First-principles data

LAK ΔSCF on r2SCAN geometries run on metal-insulator-metal stack (monoclinic HfO2(001), Ti3AlC(001) electrodes), Ti atom (bonded to 1 O at 2.15 Å, 1 C at 2.15 Å, 1 B at 2.23 Å and 2 Al at 2.78 to 2.88 Å; bonded to the added B; in the electrode's outer plane) at interstitial B (0.6 Å outside the electrode's outer plane) in a stack (remark: atoms' shifts narrowly missed their lab check; one small model of the interface; the stack's own moments are left out) finished: Ti 2p CLS vs. the same atom with the defect absent = -0.01 eV
PBEsol ΔSCF on r2SCAN geometries run on orthorhombic Hf0.5Zr0.5O2 between TiN(111) electrodes, Ti atom (bonded to 5 N at 2.04 to 2.13 Å and 1 O at 2.24 Å; bonded to the added O; 2.3 Å into the electrode from the electrode's outer plane that the polarization points away from) at O on N's site (3.5 Å into the electrode from the electrode's outer plane that the polarization points towards) in a stack (remark: atoms' shifts narrowly missed their lab check; one small model of the interface; the stack's own moments are left out) finished: Ti 2p CLS vs. the same atom with the defect absent = -0.07 eV, initial-state component of the Ti 2p CLS vs. the same atom in the defect-free cell = -0.04 eV, contribution of final-state screening to the titanium 2p XPS shift compared with the same atom without the defect = -0.03 eV